Task: estimate the r²SCAN+rVV10 result for P21/c HfO2 with 6.25% of the cations replaced by Si (0 GPa, Hf30Si2O64 quasirandom supercell, single configuration).
Answer: mass density ρ 9.782 g/cm^3 and effective polar phonon frequency ω_eff 349 cm⁻¹

Task: estimate the PBE0-D3(BJ)/SMD//B3LYP-D4 result for the aqueous cleavage of the Si-O bond of Si(OH)3-OH by HF (1 further explicit water, etchant at 1 mol/L, associative path) (remark: this method missed its lab check; the change with temperature is unreliable).
Answer: common logarithm of the transition-state theory (TST) rate per bond per second in 1 molar etchant at 80 °C -0.5

Q: What does LAK on r²SCAN geometries give for an O atom (bonded to 1 In and 2 Ga; 2.60 Å from the defect) at interstitial H (charge -1; as a hydroxyl; nearest metals Ga at 2.4 Å, In at 2.6 Å, In at 2.7 Å, Ga at 2.8 Å and Ga at 2.9 Å) in amorphous ternary oxide containing indium and gallium in a mole ratio of 1 to 1 (remark: such values missed their lab check; a learned potential made the glass; the structure isn't a minimum in HSE06; metals trap two of the electrons, and in HSE06 such forms are almost never as stable as charge +1; includes a lasting rearrangement of the glass)?
A: The ¹⁷O C_Q is 5.79 MHz.

Q: What does HSE06 on r²SCAN geometries give for an In atom (bonded to 6 O; 3.76 Å from the defect) at an O vacancy (charge +2; the missing O was bonded to 1 In and 2 Ga; nearest metals Ga at 2.3 Å, In at 2.5 Å, Ga at 2.6 Å, In at 3.1 Å and In at 3.6 Å) in amorphous InGaZnO_x (In/Ga/Zn molar ratio 2/1/1) (remark: such values missed their lab check, which had only other elements; a learned potential made the glass)?
A: The ¹¹⁵In quadrupole coupling C_Q (eQV_zz/h) is 293 MHz.

Task: estimate the r2SCAN result for the point defect Al_Ga in gallium nitride (electrically neutral).
Answer: Al displacement from the ideal lattice site 0.01 Å

Q: What does ωB97M-V//r²SCAN+rVV10 give for the reaction N-H* + Hf(MeCp)2Me(OMe) → N-Hf(MeCp)2(OMe)* + CH4 (Hf(MeCp)2Me(OMe) = methoxo(methyl)bis(methylcyclopentadienyl)hafnium) at a full inhibitor layer of acetic acid (bound by AcOH + NH2* → C2H3O2* + NH3; 4.3 per nm²) on amorphous Si3N4 film surface with NH2 and NH site densities of 4.3 and 4.3 nm⁻², respectively (1.16 nm² supercell) (remark: not checked against measurements; a spectator ligand has slipped on or left its metal; its edge-sharing tetrahedra may be unusually reactive; one patch of a glass that a learned potential made; the slab has a lower form)?
A: The ΔETS (vs. separated reactants) is 1.79 eV, the reaction barrier from the adsorbed state is 2.77 eV, the ETS(inhibited) − ETS(uninhibited), each at its best site is 1.82 eV, the ΔE_rxn (separated reactants → adsorbed products) is 0.39 eV and the E(separated products) − E(separated reactants) is -0.40 eV.

Q: What does HSE06 give for La on Hf's site in monoclinic HfO2 in P21/c (charge +2, spin 3/2, about C1 symmetry, nucleus: O with 2 Hf at 2.05 to 2.22 Å, 1 O at 2.31 Å and 1 La at 2.35 Å, 5.96 Å from the atom with the most spin, mean of 2 alike) (remark: a lower, rearranged state exists)?
A: The isotropic hyperfine parameter a for ¹⁷O is -20.2 MHz, the A_dip(¹⁷O) (A∥ = A_iso + 2A_dip) is -27.2 MHz, the ¹⁷O quadrupole coupling constant is -8.70 MHz, the asymmetry parameter of the electric-field-gradient (EFG) tensor is 0.20, the net spin within the atom's Voronoi cell is 0.506 electrons and the s-orbital spin population in the atom's PAW sphere is 0.011 electrons.

Task: estimate the LAK on r²SCAN geometries result for an In atom (bonded to 6 O; 3.94 Å from the defect) at interstitial H (charge -1; as a hydroxyl; nearest metals Ga at 2.4 Å, Zn at 2.7 Å, Ga at 2.8 Å, Zn at 2.8 Å and Zn at 3.0 Å) in amorphous InGaZnO_x (In/Ga/Zn molar ratio 3/1/1) (remark: such values missed their lab check, which had only other elements; a learned potential made the glass; it may ionize in a larger cell; metals trap two of the electrons, and in HSE06 such forms are almost never as stable as charge +1; includes a lasting rearrangement of the glass).
Answer: ¹¹⁵In quadrupole coupling C_Q (eQV_zz/h) 122 MHz

Task: estimate the r²SCAN + Landauer transport result for the hcp Ru (10-13)[1-210] symmetrical tilt grain boundary containing Si (Ru-site substitution, solute areal density 1.5 nm⁻²) (remark: this method missed its lab check on pure metals' clean boundaries; may not be converged).
Answer: solute-induced increase in specific grain boundary resistance 0.086 fΩ m², specific resistance (resistance × area) 0.405 fΩ m², mean electron reflection probability 41.6 % and ballistic Landauer conductance per unit area 1.029 ×10¹⁵ S/m²

Task: estimate the r²SCAN+rVV10 result for single Fe atom on unsupported graphene with a six-carbon hole (one ring) functionalized with H, one per rim atom on all 6 rim atoms (relaxed adsorption geometry).
Answer: QTAIM charge of Fe 0.51 e, Hirshfeld magnetic moment of Fe 3.71 μ_B, total spin magnetic moment 4 μ_B and minimum Fe–C separation 2.10 Å

Task: estimate the RPBE result for tr6-calcium disilicide (remark: not checked against measurements).
Answer: a-axis Drude plasma energy squared 7.65 eV² and (ħω_p,c)² 4.89 eV²

Task: estimate the r²SCAN with a full core hole result for an O atom (neighbours In at 2.07 Å (which has 6 O), In at 2.09 Å (6 O), In at 2.12 Å (5 O)) in amorphous InGaZnO_x (In/Ga/Zn molar ratio 1/2/1) (undefected host, quenched structure no. 1, broadening width 1 eV, energies corrected to reproduce the experimental peak in ZnO) (remark: such values missed their lab check; a learned potential made the glass).
Answer: photon energy at which the O K-edge absorption cross section first reaches 0.25 Mb 531.59 eV, absorption-weighted mean photon energy ⟨E⟩ at the O K edge from 528 to 548 eV 538.31 eV, energy of the 1st of 3 peaks in the oxygen K-edge X-ray absorption spectrum 533.7 eV, O K-edge absorption peak energy (2nd of 3 peaks) 536.8 eV and O K-edge absorption peak energy (3rd of 3 peaks) 547.1 eV